Simulation summary

Hf3CoIrCuInSb2 (space group P3m1), (10-14) surface, no spin
functional: r2SCAN meta-GGA
remark: may be polar
surface energy per unit area: 1.85 J m⁻²

MgGaAlTe2Se2 (space group C2)
functional: r2SCAN+rVV10
E_f: -0.82 eV/atom

cubic double perovskite Ba2ZnWO6
functional: r2SCAN meta-GGA
modulus of rigidity (G): 62 GPa
elastic modulus (E): 162 GPa

Ba2Zr2Al7Bi (space group P-3m1)
functional: DFT (PBEsol)
E_f: -0.41 eV/atom

Sr3LaAlNb4SiO14 (space group P21), interstitial H
functional: a hydrogen-like model (on r2SCAN's band mass)
remark: a hydrogen-like estimate
depth of the defect's deepest level from the nearer band edge: 0.08 eV
acceptor ionization energy ΔEA from the valence band edge: 0.08 eV

Li2Ba4Si4O12Te (space group I-42m)
functional: HSE06 hybrid DFT
calculated electronic band gap: 3.92 eV

BaCu5Si3 (space group Cmcm), (010) face
functional: r2SCAN meta-GGA
E_vac − EF: 3.20 eV

CuHgSiPS2 (space group C2221), (130) face
functional: r2SCAN meta-GGA
surface energy per unit area: 0.42 J m⁻²

Ce2MgZr5N10 (space group Cm)
functional: r2SCAN meta-GGA
E_f: -1.72 eV/atom

Co3Ni2BeGe3 (space group P63/mmc)
functional: r2SCAN meta-GGA
D_calc: 8.40 g/cc
ΔE vs. competing phases: 116 meV atom⁻¹
cohesive energy (E_coh): 4.42 eV/atom
Fermi-level density of states: 0.32 per eV per atom

SrCaCuSF3 (space group P4/nmm)
functional: the study of doping limits (r2SCAN, against HSE06's band edges)
n-type doping limit (E_CBM − EF): 1.87 eV

Na2Ti4O9 (space group P-3c1)
functional: HSE06 hybrid DFT
calculated minimum vertical gap between the valence and conduction bands: 3.90 eV